First-principles data

Within PBEsol, Be₂Mg₂Te₅Zn (R3m) is found to have an energy of formation of -0.28 eV/atom. Within LDA, GeNiOS (P4/nmm) is found to have a density of states within about 0.2 eV of the Fermi level of 0.462 states/eV per atom. rhombohedral aluminum carbide was studied in mBJ (remark: doubtful), where its mean electron mass equals 0.39 m_e. A sheet of Mo₂S₂SeTe (+2.4% biaxial strain in its plane) was studied in r2SCAN, where its hole mass (harmonic mean over directions) equals 2.208 m_e, its energy relative to the unstrained cell equals 14.99 meV/atom and its mean in-plane stress, positive in tension equals 3.166 N/m. Within PBEsol, PdRu₃V₈ (P4/mmm) is found to have a density of 8.608 g/cm³, a mean distance to the nearest neighbour of 2.549 Å, a lattice constant a of 2.956 Å, a lattice constant c of 18.03 Å and a mean distance from the V site to its 14 nearest neighbours of 2.742 Å. IrMo₄ (I4/m) was studied in PBEsol, where its bulk modulus equals 292 GPa. Cl₆CsRe (R3̄m) (at 1 GPa) was studied in PBEsol+SOC, where its net moment equals 0.23 μB/atom. Within r2SCAN, Co₂Ni₂PdPt₅ (P2/m) (+2% uniaxial strain along [100]) is found to have a longest distance from Ni to its first shell of neighbours of 2.763 Å and a mean transverse strain of -0.531 %. Nb₃O₆Pb (P6₃22) was studied in PBEsol, where its density of states within about 0.4 eV of the Fermi level equals 0.412 states/eV per atom. Within SOGGA, CoCu₃Ni (Imm2) (+5.4% shear strain between [001] and [010]) is found to have a net moment of 0.39 μB/atom. Within HSE12, Ga₆S₃Se₂Te (P3m1) is found to have a computed band gap of 1.14 eV. Within PBEsol, O₉Si₄Sr (P6̄c2) is found to have a volume of 12.0 Å³/atom.